Calculated properties

[ωB97M-V/SMD//B3LYP-D4 with no outer waters] aqueous [Sn(H2O)5]²⁺ ion, roughly square pyramidal, singlet: smallest WBI between Sn and a coordinated water molecule = 0.25, maximum Sn–OH₂ Wiberg bond index = 0.33